non-crystalline Al₂O₃ with 7.2 surface OH groups per square nanometer, reaction O-H* + MoO2(acac)2 → O-MoO2(acac)* + Hacac (MoO2(acac)2 = bis(acetylacetonato)dioxomolybdenum) at a full inhibitor layer of acetic acid (bound by AcOH + OH* → C2H3O2* + H2O; 5.4 per nm²), less one molecule per cell,, A = 1.11 nm², P = 10 Pa by transition-state theory on HSE06-D3(BJ)//r2SCAN+rVV10 (remark: not checked against measurements; one patch of a glass that a learned potential made; the inhibitors move aside, over an unknown barrier; the reference layer relaxed to a lower form; the slab has a lower form; with estimated vibrations) → Arrhenius activation energy of the reaction from the adsorbed state (250 °C) 2.55 eV, log10 of the rate constant of the reaction from the adsorbed state in s⁻¹ (250 °C) -14.4, log10 of the reverse rate constant in s⁻¹ (250 °C) 8.3, log10 of the reaction probability per collision (250 °C) -22.4
pristine TiN(100), MoO2Cl2 adsorbed on a full inhibitor layer of butylsilane (bound by SiH3(nBu) → SiC4H11* + ½ H2; 5.6 per nm²), A = 1.78 nm², P = 10 Pa by transition-state theory on rev-vdW-DF2//r2SCAN+rVV10 (remark: not checked against measurements; it binds more strongly between the inhibitors; with estimated vibrations) → log10 of the equilibrium fractional coverage by the intact molecule, ignoring reactions (400 °C) -11.4
clean (110) facet of W, tricarbonyl(trimethylenemethane)ruthenium adsorbed on a full inhibitor layer of aniline (bound by aniline → C6H6N* + ½ H2; 2.7 per nm²), A = 1.48 nm², P = 10 Pa by transition-state theory on optB88-vdW//r2SCAN+rVV10 (remark: not checked against measurements; with estimated vibrations) → log10 of the equilibrium fractional coverage by the intact molecule, ignoring reactions (250 °C) -6.7
aminated m-HfO₂(001) with 3.8 bridging NH₂/nm² and 3.8 bridging OH/nm², reaction O-H* + HfCl4 → O-HfCl3* + HCl, in-plane cell area 1.06 nm² by HSE06-D3(BJ)//r2SCAN+rVV10 (remark: not checked against measurements; the slab has a lower form) → reaction energy (from the separated reactants to the adsorbed products) -2.51 eV, reaction energy (from the separated reactants to the separated products) -1.92 eV, desorption energy of the gaseous product 0.60 eV
clean (111) facet of Cu, reaction Ru(EtCp)(dmpd) → C14H19Ru* + H* (by C-H scission; Ru(EtCp)(dmpd) = (2,4-dimethylpentadienyl)(ethylcyclopentadienyl)ruthenium) at a full inhibitor layer of acetylacetone (enol) (bound by Hacac → C5H7O2* + ½ H2; 2.7 per nm²), less one molecule per cell,, in-plane cell area 1.48 nm² by r2SCAN+rVV10 (remark: the inhibitors move aside, over an unknown barrier) → Bader charge of the reacting Cu atom at the transition state 0.21 e, Bader charge of the reacting C atom at the transition state -0.30 e, Bader charge of the reacting H atom at the transition state -0.08 e
clean (0001) facet of Ru, reaction Hf(MeCp)2Me(OMe) → C14H19HfO* + H* (by C-H scission; Hf(MeCp)2Me(OMe) = methoxo(methyl)bis(methylcyclopentadienyl)hafnium), A = 1.01 nm², P = 10 Pa by transition-state theory on rev-vdW-DF2//r2SCAN+rVV10 (remark: this method missed its lab check on sticking probabilities; crowded by its periodic images; other bonds change too) → log10 of the reverse rate constant in s⁻¹ (250 °C) 5.0, log10 of the reaction probability per collision (250 °C) 0.0
β-Si3N4(0001) with 6.0 OH and 6.0 NH per nm², carrying the product of O-H* + Mo(PhEt)2 → O-Mo(PhEt)(PhEt·H)*, reaction Mo(PhEt)(PhEt·H)* + H2 → MoH(PhEt)(PhEt·H)* + H* (with that H on an atom that held the fragment), in-plane cell area 1.50 nm² by r2SCAN+rVV10 (remark: not checked against measurements; a lower path may exist; the reference surface relaxed to a lower form; the slab has a lower form; the surface rearranged as it relaxed) → activation barrier (from the adsorbed state) 0.96 eV, transition-state energy (relative to the separated reactants) 0.90 eV
non-crystalline SiO₂ with 4.1 surface OH groups per square nanometer, reaction O-[C3H9Si]* + Mo(MeCp)(CO)2(NO) → O-Mo(CO)2(NO)* + [C3H9Si]MeCp (Mo(MeCp)(CO)2(NO) = dicarbonyl(methylcyclopentadienyl)(nitrosyl)molybdenum) at a full inhibitor layer of (dimethylamino)trimethylsilane (bound by SiMe3(NMe2) + H* → SiC3H9* + C2H7N; 2.8 per nm²), less one molecule per cell,, in-plane cell area 1.45 nm² by r2SCAN+rVV10 (remark: an unconfirmed saddle; one patch of a glass that a learned potential made; the slab has a lower form) → Bader charge of the reacting O atom at the transition state -1.65 e, Bader charge of the reacting Si atom at the transition state 2.89 e, Bader charge of the reacting Mo atom at the transition state 1.58 e, Bader charge of the reacting C atom at the transition state -0.39 e